DFT results

r²SCAN gives PbCd$_2$S$_3$ (space group Imm2, no. 44) a computed band gap of 2.08 eV.
rev-vdW-DF2 predicts that lutetium oxyiodide (LuOI) (space group P4/nmm, no. 129) has a computed band gap of 3.17 eV.
LC-ωPBE gives Rb$_2$SrCdCl$_6$ (space group Fm$\bar{3}$m, no. 225) (keeping the Cs$_2$SrCdCl$_6$ lattice) a computed band gap of 10.99 eV.
HSE06 gives hexagonal yttrium disilicide a computed band gap of 0.00 eV. Experiment gives YSi2 (phase not stated) a band gap of 0 eV (metallic, no gap).